Calculated properties

[r²SCAN+rVV10] α-cristobalite SiO2(101) with 4.9 single silanols per nm², band of the Si-O stretch of O bonded to Hf and Si (mixed with the Hf-O stretch of O bonded to Hf and Si; one mode per cell) at the reacting site before the step O-HfCl3* + H → O-HfCl2* + HCl (earlier: HfCl4 binds at O-H and loses Cl as HCl), 1.6 nm² cell (remark: such values missed their lab check in r2SCAN+rVV10): band position (harmonic approximation) = 1029 cm-1, harmonic freq. (deuterated, H → D) = 1031 cm-1